Calculated properties

r2SCAN gives an Y3N2(0001) slab (space group R-3m) a work function of 3.54 eV.
r²SCAN+rVV10 predicts that the (010) surface of In3SbTe2 (IST) (space group Immm) has a work function of 4.35 eV.